OH-terminated amorphous Al<sub>2</sub>O<sub>3</sub> (7.2 OH nm⁻²), reaction O-H* + MoCl5 → O-MoCl4* + HCl at a full inhibitor layer of butanoic acid (bound by nPrCOOH + OH* → C4H7O2* + H2O; 4.5 per nm²), less one molecule per cell,, in-plane cell area 1.11 nm² / r2SCAN+rVV10 (remark: an unconfirmed saddle; one patch of a glass that a learned potential made; the reference layer relaxed to a lower form; the slab has a lower form) / length of the reacting H–Cl bond in the transition-state structure 1.54 Å / length of the reacting Mo–O bond in the transition-state structure 1.82 Å / length of the reacting O–H bond in the transition-state structure 1.25 Å / length of the reacting Mo–Cl bond in the transition-state structure 2.64 Å
OH-terminated amorphous SiO<sub>2</sub> (4.1 OH nm⁻²), reaction O-H* + MoO2Cl2 → O-MoO2Cl* + HCl at a full inhibitor layer of (diethylamino)trimethylsilane (bound by SiMe3(NEt2) + H* → SiC3H9* + C4H11N; 2.8 per nm²), less one molecule per cell,, in-plane cell area 1.45 nm² / r2SCAN+rVV10 (remark: one patch of a glass that a learned potential made; the slab has a lower form) / length of the reacting H–Cl bond in the transition-state structure 1.51 Å / length of the reacting Mo–O bond in the transition-state structure 2.05 Å / length of the reacting O–H bond in the transition-state structure 1.27 Å / length of the reacting Mo–Cl bond in the transition-state structure 2.78 Å
OH-terminated amorphous TiO<sub>2</sub> (4.1 OH nm⁻²), reaction O-H* + TiCl4 → O-TiCl3* + HCl at a full inhibitor layer of aniline (bound by aniline + OH* → C6H6N* + H2O; 2.7 per nm²), less one molecule per cell,, in-plane cell area 1.46 nm² / r2SCAN+rVV10 (remark: one patch of a glass that a learned potential made) / length of the reacting H–Cl bond in the transition-state structure 1.55 Å / length of the reacting Ti–O bond in the transition-state structure 2.04 Å / length of the reacting O–H bond in the transition-state structure 1.21 Å / length of the reacting Ti–Cl bond in the transition-state structure 2.76 Å